* Ge2SeTe, ultrathin sheet, +1.5% biaxial strain in its plane: rev-vdW-DF2 conduction band minimum below the vacuum level 3.91 eV
* antimony(III) selenide, ultrathin sheet: RPBE conduction band minimum below the vacuum level 4.31 eV